First-principles data

At the DFT (r2SCAN) level, Cs2RbPuO5 [No. 71] shows a hole effective mass along [001] of 1.6 mₑ, an a-axis hole mass m_h,a of 5.1 mₑ and an effective hole mass parallel to b of 8.9 mₑ.
At the r2SCAN+U+rVV10 level, CsCo2RhCl8 [R-3] shows an effective hole mass parallel to the ab plane of 4.8 mₑ and a hole effective mass along [001] of 9.4 mₑ.
According to r2SCAN+rVV10, AgAuIn2S4 [No. 121] has an effective hole mass parallel to the ab plane of 0.77 mₑ and a hole effective mass along [001] of 0.85 mₑ.
According to r2SCAN+rVV10, C4HClN2S2 [No. 14] has an effective hole mass parallel to b of 3.2 mₑ, a hole effective mass along [001] of 3.3 mₑ and an effective hole mass m_h along the reciprocal axis a* of 5.9 mₑ.
At the r2SCAN+U level, MnCrO4 [No. 12] shows a hole effective mass along a direction 25° from [101] of 2.1 mₑ and an effective hole mass parallel to b of 2.7 mₑ.
At the DFT (r2SCAN) level, Sc3CrS6 [No. 148] shows an effective hole mass parallel to the ab plane of 1.1 mₑ and a hole effective mass along [001] of 0.55 mₑ.
At the r2SCAN+rVV10 level, Sr4P2IBr [R-3m] shows an effective hole mass parallel to the ab plane of 2.7 mₑ and a hole effective mass along [001] of 4.9 mₑ.
According to DFT (r2SCAN), K3Li2PtF9 [No. 164] has an effective hole mass parallel to the ab plane of 8.4 mₑ.
At the DFT (r2SCAN) level, Sr2Ru3O8 [No. 12] shows an effective hole mass parallel to b of 6.1 mₑ, a hole effective mass m_h* at 9° from [001] of 6.2 mₑ and an effective mass of holes at 9° to the bc-plane normal of 21 mₑ.
At the r2SCAN+rVV10 level, Ba2ZnZrS5 [No. 36] shows an a-axis hole mass m_h,a of 1.1 mₑ, a hole effective mass along [001] of 1.4 mₑ and an effective hole mass parallel to b of 2.3 mₑ.
According to DFT (r2SCAN), La2ScInO6 [No. 14] has a hole effective mass m_h* at 16° from [001] of 1.3 mₑ, an effective hole mass parallel to b of 1.4 mₑ and an effective mass of holes at 16° to the bc-plane normal of 1.6 mₑ.
At the r2SCAN+U+rVV10 level, NaPbMnCl6 [No. 5] shows a hole effective mass along a direction 14° from [10−1] of 0.67 mₑ, an effective hole mass parallel to b of 0.99 mₑ and a hole effective mass along a direction 20° from [101] of 1.9 mₑ.
According to r2SCAN+rVV10, C7H16N2O4S [No. 2] has a hole effective mass along a direction 2° from [1−10] of 1.4 mₑ and a hole effective mass along a direction 20° from [110] of 41 mₑ.
According to r2SCAN+rVV10, LiBaAlBi2 [I-4m2] has an effective hole mass parallel to the ab plane of 1.2 mₑ and a hole effective mass along [001] of 0.052 mₑ.
According to DFT (r2SCAN), NaCaBeF5 [No. 15] has a hole effective mass at 3° from the a axis of 6.5 mₑ, an effective hole mass parallel to b of 28 mₑ and a hole effective mass at 3° from the c* axis of 44 mₑ.
According to r2SCAN+rVV10, Cs3Dy2YS6 [No. 12] has an effective hole mass parallel to b of 0.71 mₑ, an a-axis hole mass m_h,a of 0.71 mₑ and an out-of-plane hole effective mass (⊥ ab) of 4.8 mₑ.
At the r2SCAN+U+rVV10 level, Ni2CoBr6 [No. 12] shows an effective hole mass parallel to b of 1.5 mₑ and a hole effective mass along a direction 26° from [101] of 1.9 mₑ.
At the r2SCAN+rVV10 level, C5H6N2O2S [No. 2] shows a hole effective mass along a direction 4° from [110] of 1.3 mₑ, a hole effective mass along a direction 7° from [1−1−1] of 5.9 mₑ and a hole effective mass along a direction 28° from [1−10] of 42 mₑ.
At the DFT (r2SCAN) level, KLiHg2F8 [No. 2] shows a hole effective mass along a direction 3° from [1−10] of 17 mₑ.
At the DFT (r2SCAN) level, AmTiSbO6 [P312] shows an effective hole mass parallel to the ab plane of 8.7 mₑ and a hole effective mass along [001] of 8.2 mₑ.
According to r2SCAN+rVV10, BaLaO2I [No. 11] has an effective hole mass parallel to b of 1.4 mₑ, a hole effective mass at 7° from the c* axis of 4.4 mₑ and a hole effective mass at 7° from the a axis of 26 mₑ.
At the DFT (r2SCAN) level, AgMgInF6 [No. 102] shows an effective hole mass parallel to the ab plane of 3.0 mₑ.
According to DFT (r2SCAN), ZnS [No. 156] has an effective hole mass parallel to the ab plane of 1.1 mₑ and a hole effective mass along [001] of 2.2 mₑ. As measured, ZnS (hexagonal) has a hole mass of 1.4 m_e (along c, heavy hole). As measured, ZnS (α, P63mc) has a hole mass of 0.5 m_e (in the basal plane).
According to DFT (r2SCAN), CuHg2BS4 [I-4] has an effective hole mass parallel to the ab plane of 1.0 mₑ and a hole effective mass along [001] of 0.75 mₑ.
At the r2SCAN+rVV10 level, NaZn2(SO3)2(OH)·H2O [No. 2] shows a hole effective mass along a direction 5° from [111] of 1.8 mₑ, a hole effective mass along a direction 21° from [1−10] of 7.0 mₑ and a hole effective mass along a direction 17° from [11−1] of 40 mₑ.
According to r2SCAN+rVV10, Cs3Rb2NaBr6 [No. 12] has a hole effective mass along a direction 13° from [101] of 3.9 mₑ, a hole effective mass along a direction 13° from [10−1] of 4.3 mₑ and an effective hole mass parallel to b of 4.4 mₑ.
According to DFT (r2SCAN), Li8ZrO6 [No. 148] has an effective hole mass parallel to the ab plane of 4.2 mₑ and a hole effective mass along [001] of 2.0 mₑ.
At the DFT (r2SCAN) level, NaMgBO3 [No. 15] shows a hole effective mass at 12° from the a axis of 1.1 mₑ, an effective hole mass parallel to b of 1.3 mₑ and a hole effective mass at 12° from the c* axis of 18 mₑ.
At the r2SCAN+rVV10 level, SmYGeBr2 [No. 156] shows an effective hole mass parallel to the ab plane of 0.77 mₑ and a hole effective mass along [001] of 16 mₑ.
According to r2SCAN+rVV10, Tl2NdSmS4 [P2/m] has an out-of-plane hole effective mass (⊥ ab) of 0.22 mₑ, an effective hole mass parallel to b of 0.51 mₑ and an a-axis hole mass m_h,a of 0.51 mₑ.
According to r2SCAN+U, CoNb2O6 [No. 60] has an a-axis hole mass m_h,a of 4.3 mₑ, a hole effective mass along [001] of 5.3 mₑ and an effective hole mass parallel to b of 6.5 mₑ.
According to DFT (r2SCAN), CsHfON [Pca21] has an a-axis hole mass m_h,a of 1.9 mₑ, a hole effective mass along [001] of 11 mₑ and an effective hole mass parallel to b of 13 mₑ.